1. PuSnCl5 (space group P21/m): r2SCAN+rVV10 mean Bader charge on plutonium atoms 2.03 e, mean Bader charge on tin atoms 1.35 e, mean Bader charge on chlorine atoms -0.68 e